Calculated properties

crystal  symmetry  system  measured  method  remark  theoretical band gap Eg [eV]
hcp Cd  P6_3/mmc, #194  -1.5% [11-20] uniaxial strain  unstrained Cd (P63/mmc): band gap = 0 eV (a metal, no gap)  r2SCAN  -  0.00
CdO2Pb  Pnma, #62  under 8 GPa pressure  -  HSE06  -  2.12
In4O8Sn  C2/m, #12  -1.6% [001] uniaxial strain  -  DD-RSH-CAM  -  4.11
BCaRu2Zn2  P4/mmm, #123  -  -  HISS  -  0.00
Hg2MnS2Se2Zn  Cm, #8  -  -  PBEsol+DMFT  not the ground state  0.91
orthorhombic O3W  Pbcn, #60  +0.5% [100] uniaxial strain  unstrained O3W (P21/c): band gap = 2.8 eV (approximate)  HSE06  -  2.79
Cu2InSe4Tl  I-4, #82  -  -  HSE06  -  0.15
MgNOSc  P4/mmm, #123  under 2.5 GPa pressure  -  HSEsol  -  1.86
Ga2N4SiZn  I-42m, #121  lattice parameters set to ZnIn2SiN4 values  -  r2SCAN-L  -  1.39
Cu3MgNi2  P6/mmm, #191  -  -  PBEsol  -  0.00
N2SnSr  I-42d, #122  -  -  r2SCAN  -  1.59
Ba4InZn  P4/mmm, #123  -  -  PBEsol  -  0.00
BaMoO4  Cmcm, #63  lattice parameters set to SrMoO4 values  unstrained BaMoO4 (scheelite, I41/a): optical gap = 4.5 eV (powder, ball-milled 5 h at 500 rpm, crystallite size 24 nm, UV-Vis absorption)  evGW@r2SCAN  -  6.95
As2In3N  P3m1, #156  -1.5% [0001] uniaxial strain  -  HSE06  -  0.00
Cl6InSeTl  I-4, #82  -  -  N12-SX  -  3.01
CdMg3STe4Zn  Cm, #8  -  -  HSE06  -  2.30
Al6Lu2Pd  P-3m1, #164  -  -  HISS  -  0.00
Bi2As2STe5  R3m  -  -  HSE06  -  0.69
AgCuHfIn  F-43m, #216  -  -  HSE06  -  0.00
IrMoO6Ru  P3m1, #156  +0.5% isotropic strain within the (0001) plane  -  PBEsol+U  -  0.00
COY  C2/m, #12  -  -  HSE06  -  4.45
CuAu-ordered AlCuSe2  P-4m2, #115  -  AlCuSe2 (chalcopyrite, I-42d): band gap = 2.67 eV  HSE06+D3  -  2.14
ordered Mg0.5Zn0.5Se  R-3m, #166  -2.4% isotropic strain within the (10-10) plane  -  SCAN+rVV10  -  0.70
Sr2Sc2InGa  Imma  -  -  LDA (VWN)  -  0.00